* beta-chromium phosphate in Cmcm: LDA+U, by the generalised Bloch theorem (remark: with a gain too small to trust) period of the spin spiral, by the generalised Bloch theorem 14 Å